Computed values

Ga2In4P3As3 in P3m1 by evGW0@r2SCAN → calculated Eg^dir 0.852 eV
Y2SbTe in P4/mmm by HSE06 (remark: without LO-TO splitting) → highest Γ-point phonon frequency 181 cm^-1